Calculated properties

Calculations on the (H_i–Be_In) defect complex in InP (indium phosphide) (charge 0, atom: Be with 3 P at 2.15 Å, part of the defect) with PBEsol ΔSCF on r2SCAN geometries (remark: such values missed their lab check, which had only other elements; one k-point can split like atoms by about 0.3 eV) yield a Be 1s core-level binding energy shift relative to substitutional Be on the In site in charge state -1 of 0.59 eV.